DFT results

We ran r2SCAN+U+rVV10 on NaTl3MnCl6 (R-3c) and found that its Mn-site Vzz is -0.59 ×10²¹ V/m², its asymmetry parameter η of the Mn EFG tensor is 0.00, its Mn quadrupolar coupling magnitude is 4.68 MHz, its highest Mn NQR frequency is 1.41 MHz, its Cl-site Vzz is 4.14 ×10²¹ V/m² and its asymmetry parameter η of the Cl EFG tensor is 0.09.
When Hf3TiPt2N (Immm) is calculated with r²SCAN, the Ti-site Vzz is -8.68 ×10²¹ V/m², the asymmetry parameter η of the Ti EFG tensor is 0.34, the Ti quadrupolar coupling magnitude is 51.8 MHz, the highest Ti NQR frequency is 11.0 MHz, the N-site Vzz is 2.95 ×10²¹ V/m² and the asymmetry parameter η of the N EFG tensor is 0.14.